DFT results

Formula	Method	Remark	Result
CH₂C(CH)C(CH₂)O* + O* → CH₂C(C)C(CH₂)O* + OH* on Ru(10-11)	harmonic transition-state theory on r2SCAN+rVV10//rev-vdW-DF2	the same calculation in rev-vdW-DF2 missed its lab check on barriers	log10 of the forward rate constant in site⁻¹ s⁻¹ at 200 °C and unit coverages -3.0; log10 of the forward rate constant in site⁻¹ s⁻¹ at 300 °C and unit coverages -0.2; log10 of the forward rate constant in site⁻¹ s⁻¹ at 400 °C and unit coverages 1.8; log10 of the reverse rate coefficient in s⁻¹ per surface site at 300 °C, for unit coverages of the reacting species 0.0
HCOOH* dissociation to CHOH* + O* at the (111) surface of molybdenum	harmonic transition-state theory on rev-vdW-DF2	this method missed its lab check on barriers	decadic logarithm of the forward rate coefficient in s⁻¹ at 200 °C 5.8; decadic logarithm of the forward rate coefficient in s⁻¹ at 300 °C 7.1; decadic logarithm of the forward rate coefficient in s⁻¹ at 400 °C 8.0; log10 of the reverse rate coefficient in s⁻¹ per surface site at 300 °C, for unit coverages of the reacting species 2.1; log10 of the reactive uptake coefficient per gas-surface collision at T = 300 °C 0.0